Calculated properties

DFT (PBEsol) run on K5Sr2As3 [I4/mmm], (100) facet, 10.8 Å film finished: IP = 2.52 eV
DFT (PBE) run on rocksalt CaS, (110) facet, 10.0 Å film finished: IP = 4.07 eV
DFT (r2SCAN) run on FeCl3, sheet (remark: not the ground state) finished: IP = 7.79 eV
DFT (PBEsol) run on InAl3N4 [P3m1], (11-20) facet, 8.0 Å film finished: IP = 5.39 eV
DFT (r2SCAN) run on B4 MgO, (11-20) facet, 5.0 Å film finished: IP = 5.58 eV; vs observed: MgO (Fm-3m): ionisation energy = 9.1 eV (UPS)
HSEsol run on CsKPtCl3Br3 [R3m], (11-20) facet, 7.5 Å film finished: IP = 7.50 eV
DFT (PBEsol) run on α-NaS, (10-10) facet, 4.4 Å film finished: IP = 3.42 eV
rev-vdW-DF2 run on Pb3Se2Te [C2/c], (010) facet, 13.2 Å film finished: IP = 4.90 eV
DFT (PBE) run on SnSe2 [Fd-3m], (001) surface, 11.1 Å film finished: IP = 5.65 eV
DFT (LDA) run on Al5PAs4 [I-4m2], (100) facet, 8.0 Å film finished: IP = 5.46 eV
DFT (PBE) run on BaAg2S2 [P-3m1], (10-11) facet, 13.5 Å film finished: IP = 4.79 eV
DFT (r2SCAN) run on HfTiO4 [P2/c], (001) facet, 10.3 Å film finished: IP = 6.29 eV
PBEsol+D3(BJ) run on CdZnSe2 [P3m1], (11-20) surface, 8.2 Å film finished: IP = 5.84 eV
HSEsol run on HgCd2S2Se [P3m1], (11-20) facet, 6.3 Å film finished: IP = 6.26 eV
PBE+D3+SOC run on SnGeS4, sheet finished: IP = 6.46 eV
HSEsol run on MoSTe [R3m], atomically thin sheet, 2 layers (remark: doubtful) finished: IP = 3.69 eV
DFT (LDA) run on GaAlN2 [P3m1], (11-20) facet, 7.9 Å film finished: IP = 5.98 eV
HSEsol run on zincblende HgTe, (110) facet, 6.9 Å film finished: IP = 5.35 eV; vs observed: HgTe (F-43m): ionisation energy = 5.5 eV (photoelectric threshold)
DFT (PBE) run on CoI2, sheet finished: IP = 5.38 eV
DFT (PBE) run on SnSi2CGe2 [Imm2], (100) facet, 3.8 Å film finished: IP = 4.89 eV
hybrid DFT (HSE06) run on WMoS4 [Cm], atomically thin sheet, 1 layer finished: IP = 6.21 eV
DFT (r2SCAN) run on Cd2SeTe [Pmn21], (100) facet, 6.7 Å film finished: IP = 5.86 eV
r2SCAN+rVV10 run on TiSnS4, atomically thin sheet finished: IP = 6.74 eV
DFT (r2SCAN) run on orthorhombic ZnSiN2 [Pna21], (100) surface, 7.9 Å film finished: IP = 5.69 eV
DFT (PBEsol) run on ScAlN2 [P4/mmm], (110) facet, 4.3 Å film finished: IP = 3.53 eV
DFT (PBE) run on MgTa2O6 [P42/mnm], (001) surface, 18.4 Å film finished: IP = 7.52 eV
hybrid DFT (HSE06) run on Bi2As2S3Te3, sheet (remark: doubtful) finished: IP = 6.27 eV
HSE06@PBE run on GaP, (11-20) surface slab, about 8 Å thick, with As for the outermost P finished: IP = 5.70 eV
DFT (r2SCAN) run on TlBiSeTe [R3m], (11-20) facet, 6.6 Å film finished: IP = 4.49 eV
hybrid DFT (HSE06) run on ScSbSeSTe, atomically thin sheet (remark: doubtful) finished: IP = 6.53 eV
DFT (r2SCAN) run on α-cristobalite SiO2, (100) facet, 7.6 Å film finished: IP = 8.44 eV; vs observed: SiO2 (amorphous): ionisation energy = 9.4 eV
PBE+D3(BJ) run on SnZnSe2 [R3m], atomically thin sheet, 2 layers (remark: doubtful) finished: IP = 4.62 eV